bcc W(110)/Si/bcc W(110) junction with 7 Si atoms per nm², stack order bottom → top, close-packed rows ∥ by DFT (r2SCAN) (remark: an idealized interface; a lower structure may exist) => mean net Bader charge on interlayer Si -0.39 e, shortest Si–W interatomic distance 2.59 Å